First-principles data

* tetragonal Pb2Rh (space group I4/mcm): DFT (PBEsol) near-Fermi-level density of states (DOS, window half-width ≈ 0.2 eV) 0.521 states/eV per atom
* Ruddlesden-Popper Sr3Mo2O7 (space group I4/mmm), biaxial ε_∥ = -1%, (001) plane: DFT (PBE) strain component in the direction normal to (001) 0.776 %
* MoWTe4, 2D sheet: WC electron affinity (EA) 3.7 eV
* trigonal NiCuAl3 (space group P3m1): DFT (PBE) a-axis length 4.104 angstrom, unit-cell parameter c 4.932 angstrom, crystal density 4.690 g/cc, average nearest-neighbor distance 2.446 angstrom